DFT results

## Pt4Rh5Fe (110) surface (space group P4/mmm, No. 123), 7.7 Å thick
r²SCAN results
remark: not the ground state
D(E) averaged from about 0.2 eV below to about 0.2 eV above EF: 1.413 states/eV per atom
spin polarisation near the Fermi level: -1.77 %
highest spin magnetic moment among all atomic sites: 3.489 Bohr magnetons

## Ti5Pd (space group Cmmm)
r²SCAN+SOC results
D(E) averaged from about 0.2 eV below to about 0.2 eV above EF: 1.237 states/eV per atom

## Mn3Fe5 (space group R-3m), (11-20) surface, 6.1 Å film
GGA-PBEsol results
remark: doubtful
D(E) averaged from about 0.2 eV below to about 0.2 eV above EF: 1.363 states/eV per atom
spin polarisation near the Fermi level: 9.42 %
highest spin magnetic moment among all atomic sites: 2.739 Bohr magnetons

## B19 PdTi (100) surface (space group Pmma, No. 51), 9.1 Å thick
r²SCAN results
D(E) averaged from about 0.2 eV below to about 0.2 eV above EF: 1.285 states/eV per atom

## Al2Cu2Ni (space group Cm, No. 8)
optB86b-vdW results
D(E) averaged from about 0.2 eV below to about 0.2 eV above EF: 0.277 states/eV per atom

## Zr3Ta2C5 (space group C2/m), (100) surface, 9.3 Å film
TM results
D(E) averaged from about 0.2 eV below to about 0.2 eV above EF: 0.557 states/eV per atom

## SrAg5In (space group I-4m2), (100) surface, 7.2 Å film
r²SCAN+D4 results
D(E) averaged from about 0.2 eV below to about 0.2 eV above EF: 0.333 states/eV per atom

## BiSnSc4N2 (11-20) surface (space group P-6m2, No. 187), 5.0 Å thick
r²SCAN results
D(E) averaged from about 0.2 eV below to about 0.2 eV above EF: 0.859 states/eV per atom

## Y3ScAg2 (space group P4/mmm), (101) surface, 13.6 Å film
HSE results
D(E) averaged from about 0.2 eV below to about 0.2 eV above EF: 0.738 states/eV per atom

## Sn3In (space group P6_3/mmc, No. 194)
WC results
D(E) averaged from about 0.2 eV below to about 0.2 eV above EF: 0.519 states/eV per atom

## WMo2Co2 (space group I4mm), (110) surface, 4.4 Å film
GGA-PBEsol results
D(E) averaged from about 0.2 eV below to about 0.2 eV above EF: 1.050 states/eV per atom
highest spin magnetic moment among all atomic sites: 0.000 Bohr magnetons

## NiCo3Mn4 (100) surface (space group I4/mmm, No. 139), 6.0 Å thick
GGA-PBEsol results
D(E) averaged from about 0.2 eV below to about 0.2 eV above EF: 1.211 states/eV per atom
highest spin magnetic moment among all atomic sites: 3.359 Bohr magnetons